Within HISS, a neutral Pd vacancy in PdAg3 in P63/mmc (24-atom cell) is found to have a density of states within about 0.4 eV of the Fermi level of 0.206 states/eV per atom. Hg-site Ag (site 1 of 2) in tetragonal LiHg2AlSe4 in I-4, no. 82 (1 in 10) was studied in WC (remark: doubtful: it includes the strain energy of another functional's geometry), where its substitution energy equals 1.30 eV. Within DFT-r2SCAN, the (110) surface of MgRh3In2 in P4/mmm (6.7 Å film) is found to have a work function of 4.49 eV. Ti substituting for Ca in CaCu4In in F-43m (1 in 4) was studied in HISS, where its density of states within about 0.4 eV of the Fermi level equals 0.280 states/eV per atom. A neutral Al vacancy (site 3 of 4) in tetragonal ordered Ga0.125Al0.875P in P-42m, no. 111 (64-atom cell) was studied in TASK, where its net spin moment of the cell equals 2.97 μB and its largest spin moment on one atom equals 0.302 μB. tetragonal Sr2AgGa(110) surface in P4/mmm, no. 123 (13.5 Å film) was studied in DFT-PBEsol (remark: doubtful), where its density of states within about 0.2 eV of the Fermi level equals 0.765 states/eV per atom. hexagonal-diamond Ge in P63/mmc was studied in r²SCAN0 (remark: doubtful: the run may have ended in a false, metastable or unconverged electronic or spin state), where its calculated widest gap near the Fermi level equals 0.413 eV and its calculated gap between filled and empty levels equals 0.413 eV. Within DFT-r2SCAN, Ge-site Si (site 1 of 2) in monoclinic Al2Ge2O7 in P2_1/m, no. 11 (1 in 8) is found to have a substitution energy of -3.33 eV.